| formula | symmetry | case | theory | remark | result |
|---|---|---|---|---|---|
| B1 SrO | - | +2% [001] uniaxial strain | CHGNet 0.3.0 (machine-learned potential) | - | strain energy 2.033 meV atom⁻¹; uniaxial stress (tension positive) 1.966 GPa |
| MoWS3Se | #156 | +0.8% equibiaxial strain in (0001) | PBE+D3(BJ) | - | strain energy 1.796 meV atom⁻¹; ⟨σ∥⟩ (tension positive) 2.138 GPa |
| In-Sn compound In3Sn | #65 | -1.5% equibiaxial strain in (010) | PET-OMAD-S (machine-learned potential) | doubtful: it relaxed to a cell whose proportions differ from the given one's by over 8% | strain energy 0.327 meV atom⁻¹; ⟨σ∥⟩ (tension positive) -0.151 GPa |
| TiSiC2 | #186 | +1% equibiaxial strain in (0001) | GGA-PBE | - | strain energy 2.443 meV atom⁻¹; ⟨σ∥⟩ (tension positive) 3.284 GPa |